r2SCAN+rVV10 gives monoclinic HfO2, space group P21/c, doped with cadmium (9.38% of cation sites) and containing 4.69% compensating oxygen vacancies (relaxed lattice parameters and positions (zero stress), one Hf29Cd3O61 SQS, no configurational averaging) an average Bader charge per Cd atom of 1.32 e, an average Bader charge per Hf atom of 2.71 e and an average Bader charge per O atom of -1.36 e. ωB97M-V//r2SCAN+rVV10 gives the reaction Al* + 3 F* + 3 H2(g) → Al vacancy + AlH3(g) + 3 HF(g) at a top Al atom (originally bonded to 5 F) on α-AlF3(01-12), 5c site (surface unit cell of 1.92 nm²) (remark: r2SCAN+rVV10 missed its lab check on which materials etch) an overall reaction energy per atom removed of 10.51 eV. CCSD(T)//ωB97X-D3(BJ) predicts that the electron-induced cleavage of a free HfF3(NH3) molecule into neutral HfF3, the NH3⁺ fragment ion and 2 outgoing electrons (remark: not checked against measurements) has a thermodynamic threshold (T = 0 K) of 11.02 eV. B2GP-PLYP-D3(BJ)//ωB97X-D3(BJ) predicts that the process TiCl(NH2)(g) + e⁻ → Ti(NH2)(g) + Cl⁺(g) + 2e⁻ (remark: not checked against measurements) has a thermodynamic threshold (T = 0 K) of 17.99 eV.